| compound | symmetry | system | theory | remark | result | expt. |
|---|---|---|---|---|---|---|
| AuCu2Zn | - | (110) film, about 9 Å thick ({101} on the underlying tetragonal axes) | LDA | doubtful | density of states within about 0.2 eV of the Fermi level 0.310 states/eV per atom | - |
| AuCuNi₃Sn₂ | #1 | neutral vacant Cu site, 35-atom supercell, referenced to the pure elements | GGA-PBEsol | - | defect formation energy 0.94 eV | - |
| 14H-plumbous iodide | #156 | nanosheet, 4-layer slab | HSE06 | - | ionization potential 6.70 eV | - |
| Co₅IrRu₄ | #156 | - | HSE06 | doubtful: the cell isn't fully relaxed | density of states within about 0.4 eV of the Fermi level 0.440 states/eV per atom; spin polarisation near the Fermi level 7.53 %; largest spin moment on one atom 2.307 μB | - |
| Ag₄Cu | #15 | (001) face, slab thickness = 4.6 Å | r²SCAN | - | mean distance to the nearest neighbour 2.689 Å; distance between the film's outermost nuclei 2.421 Å; shortest distance between two atoms 2.488 Å | - |
| AlNi₂Ti₂ | #127 | - | LDA | - | density of states within about 0.4 eV of the Fermi level 0.702 states/eV per atom | - |
| TaAu2Cu | - | (110) film, about 8 Å thick, with Pd for the outermost Au | r²SCAN | - | work function 4.42 eV | - |
| Cu₄Ga₆La | #187 | - | r²SCAN | - | lattice constant a 7.048 Å; lattice constant c 4.088 Å | - |
| AlScTiZr | #129 | (100) face, slab thickness = 8.3 Å | r²SCAN+SOC | - | work function 3.52 eV | - |
| Sr2Au4ZnGe3 | P-4m2 | neutral C interstitial, 30-atom cell | GGA-PBEsol | - | density of states within about 0.4 eV of the Fermi level 0.389 states/eV per atom | - |
| ordered Hf₀.₅Ti₀.₅IrCoZn | #115 | neutral antisite Zn on the Hf sublattice, 32 atoms per supercell | r²SCAN+SOC | doubtful: the average over energy may be far from the value at the Fermi level itself, and can even change the other way | density of states within about 0.4 eV of the Fermi level 0.309 states/eV per atom | - |
| BaLa₂O₄ | #63 | P atom occupying an O lattice site (next to 2 Ba and 2 La), 12.5% P doping | HSE06 | - | calculated gap between filled and empty levels 0.000 eV | - |
| aluminum(III) oxide | #14 | (010) face, slab thickness = 12.0 Å | rSCAN | doubtful: it includes the strain energy of another functional's geometry | surface energy 1.38 J/m² | Al2O3 (phase not stated): mean surface energy = 0.905 J/m² (polycrystal) |
| CaHe2ZrF6 | Fm-3m | - | GGA-PBEsol | - | bulk modulus 59 GPa | - |
| CaLaRh₂Sn₄ | #2 | - | AM05 | doubtful: it includes the strain energy of another functional's geometry | energy of formation -0.71 eV per atom | - |
| AgIrSc₂ | #225 | (110) face, slab thickness = 9.3 Å | HSE06 | - | density of states within about 0.2 eV of the Fermi level 0.530 states/eV per atom | - |
| K2NiF4-type calcium orthosilicate | #139 | Sn atom occupying a Si lattice site, 1-in-9 replacement | GGA-PBEsol | - | calculated widest gap near the Fermi level 4.273 eV; calculated gap between filled and empty levels 4.273 eV | - |
| Ga2Te5 | I4/m | - | GGA-PBEsol | - | volume 29.9 Å³ per atom | - |
| Ruddlesden-Popper Ba2SnO4 | I4/mmm | Si substituting for O (next to 1 Sn), 1 in 20 | HSE06 | - | calculated widest gap near the Fermi level 1.774 eV; calculated gap between filled and empty levels 1.774 eV; net spin moment of the cell 2 μB; largest spin moment on one atom 0.751 μB | - |
| Cu3Au-type Ni₃Pt | - | Nb atom occupying a Pt lattice site, 1-in-8 replacement | GGA-PBEsol | - | substitution energy -0.70 eV | - |
| Ga₃GeSr₄ | #25 | La atom occupying a Sr lattice site (next to 5 Ga and 2 Ge), 1-in-16 replacement | r²SCAN | - | density of states within about 0.4 eV of the Fermi level 0.627 states/eV per atom | - |
| CaPtZn₃ | #63 | (110) face, slab thickness = 15.4 Å | r²SCAN | - | surface energy 1.03 J/m² | - |
| Cu2CdGeSe3S | Cm | - | MACE-MPA-0 (machine-learned potential) | - | bulk modulus 57 GPa | - |
| ordered Hf₀.₇₅Ti₀.₂₅S₁.₂₅Se₀.₇₅ | #8 | - | optB88-vdW | - | calculated widest gap near the Fermi level 0.411 eV; calculated gap between filled and empty levels 0.411 eV | - |
| Br₆Mg₂V | #12 | nanosheet, 2-layer slab | LDA | - | largest spin moment on one atom 2.533 μB | - |
| tin(II) oxide | - | N atom occupying an O lattice site in a sheet, 25% N doping | r²SCAN | - | density of states within about 0.4 eV of the Fermi level 0.418 states/eV per atom | - |
| Mg₃MnO₄ | #139 | (100) face, slab thickness = 8.5 Å | r²SCAN | not the ground state | net moment 0.62 μB per atom | - |
| La5CS4 | I4/m | (110) surface, 19.3 Å film | vdW-DF2 | doubtful: it includes the strain energy of another functional's geometry | surface energy 0.81 J/m² | - |
| ordered Hf₁.₅Zr₀.₅Fe₂Cu | #1 | - | PET-OMat-S (machine-learned potential) | - | transverse speed of sound in a polycrystal 2.048 km/s; elastic Debye temperature 276.0 K | - |
| H2P2ZrO6 | P-3 | sheet, 2 layers | r²SCAN+D3(BJ) | - | electron affinity 1.87 eV | - |
| Ga₄Zr₅ | #193 | Ta atom occupying a Zr lattice site (14-fold site), 1-in-20 replacement | r²SCAN | - | substitution energy 0.54 eV | - |
| ordered Sn₀.₀₆₂₅Ge₀.₁₂₅Si₀.₈₁₂₅ | #8 | neutral antisite Si on the Ge sublattice (next to 1 Ge, 2 Si and 1 Sn), 32 atoms per supercell | rev-vdW-DF2 | - | calculated gap between filled and empty levels 0.136 eV | - |